When a Ga atom (bonded to 4 O; 3.86 Å from the defect) at an O vacancy holding two H (charge +2; as one H on metal and a hydroxyl; the missing O was bonded to 2 In, 1 Ga and 1 Zn; nearest metals Ga at 1.7 Å, Zn at 2.0 Å, In at 2.6 Å, In at 2.9 Å and Ga at 3.1 Å) in reduced-density amorphous InGaZnO₄ (ρ = 5.53 g cm⁻³) is calculated with LAK on r2SCAN geometries (remark: such values missed their lab check; a learned potential made the glass), the ⁷¹Ga quadrupole coupling C_Q (eQV_zz/h) is -7.2 MHz.